Simulation summary

At the rev-vdW-DF2 level, W2Sn2S3Se5 in #156 shows a density of states within about 0.4 eV of the Fermi level of 0.335 states/eV per atom. At the PET-MAD-S 1.6 (machine-learned potential) level, Sn3MgC4N8 in #166 shows a lowest optical phonon at the zone centre (negative if imaginary) of -167.1 cm⁻¹. According to CHGNet 0.3.0 (machine-learned potential), wurtzite ZnTe in P63mc (+1.5% biaxial strain in the (11-20) plane) has an energy relative to the unstrained cell of 1.778 meV/atom and a mean in-plane stress, positive in tension of 0.660 GPa. According to PET-OMat-S (machine-learned potential), Mn4Ta2GeSi in #123 has a volume of 13.2 Å³ per atom. At the HSE06 level, Sn6Ru5Co in #12 (-1.2% biaxial strain parallel to (001)) (remark: doubtful) shows a net magnetic moment of 0.41 μB per atom. According to LDA, WMo3SSe7 in Pm (remark: doubtful: it includes the strain energy of another functional's geometry) has a formation energy of -0.70 eV per atom. According to PBEsol, PdRu3Hf8 in #123 has a formation energy of -0.46 eV per atom. According to PBEsol, GaAl3NPAs2 in #8 has a volume of 18.5 Å³ per atom. At the PBEsol level, Mg7S5Se2 in R-3m (-1.6% biaxial strain in the (0001) plane) shows a mean electron effective mass of 0.33 electron masses. At the LDA level, Au4Ga3Bi3 in P3m1 (+0.5% biaxial strain in the (0001) plane) shows a calculated band gap of 0.00 eV. According to LMBJ, Ga2SeS in #8 (uniaxial strain ε = -1% along [100]) has a calculated smallest direct gap of 2.790 eV. According to optPBE-vdW, Pt2CoGe4 in #12 (remark: doubtful: it includes the strain energy of another functional's geometry) has a formation energy of -0.28 eV per atom.